Calculated properties

Calculations on the band of the bend of OH bonded to two Al (the highest in wavenumber of 3 such; 6 modes per cell) at the reacting site before the step O-H* + Hf(MeCp)2Me(OMe) → O-Hf(MeCp)2(OMe)* + CH4 on hydroxylated α-Al2O3(0001) (15.3 bridging OH/nm²) (cell area 1.4 nm²) with r2SCAN+rVV10 (remark: such values missed their lab check in r2SCAN+rVV10) yield a harmonic wavenumber of the band's lowest mode of 891 cm-1, a harmonic wavenumber of the band's highest mode of 971 cm-1, a harmonic wavenumber (as seen by a field normal to the surface) of 935 cm-1 and a harmonic wavenumber (as seen by a field parallel to the surface) of 926 cm-1.